Simulation summary

Crystal; Case; Theory; Remark; Result
Si(100)-(2×1), with one NH2 and one H on each dimer, and every NH2 on the same side of the row; reaction N-H* + SiH3(NiPr2) → N-SiH3* + HNiPr2 (first ligand exchange), 1.18 nm² cell; r2SCAN+rVV10; its k-points omit Γ, so the gap may be too wide; "slab HOMO energy vs. vacuum before reaction -4.53 eV; slab LUMO energy relative to vacuum before the reaction step -3.01 eV; E_HOMO − E_vac of the slab after the reaction step with any gaseous product removed -4.60 eV; E_LUMO of the reacted slab vs. vacuum (any gas-phase product removed) -3.07 eV"
zinc oxide ZnO; aluminum–copper defect pair (Al_Zn–Cu_Zn), charge +1, spin 1/2, about Cs symmetry, nucleus: O with 1 Cu at 1.92 Å and 3 Zn at 1.99 Å, 1.92 Å from the atom with the most spin; PBEsol on HSE06 geometries; -; "¹⁷O A_iso -29.3 MHz; axial component of the ¹⁷O hyperfine tensor, (A∥ − A_iso)/2 -20.2 MHz; ¹⁷O NQCC -2.33 MHz; N↑ − N↓ in the atom's Voronoi cell 0.123 electrons"